When hexagonal vanadium sulfide (VS) (space group No. 194) is calculated with r2SCAN, the formation enthalpy is -1.32 eV atom⁻¹. As measured, it has a formation enthalpy of -188 kJ/mol (B8, 298 K).